When a surface Al atom (bonded to 9 Al, and to Cl and Ta of the adsorbate; 0.2 Å above the adsorbate-free surface's top heavy atom) beside intact adsorbed TaCl5 on clean Al(111) surface (coverage 0.91 per nm²) is calculated with r2SCAN+rVV10, the min. Al-Al bond distance is 2.76 angstrom, the largest bond length d(Al–Al) is 3.01 angstrom, the bond length between surface Al and adsorbate Cl is 2.59 angstrom and the bond length between surface Al and adsorbate Ta is 2.80 angstrom.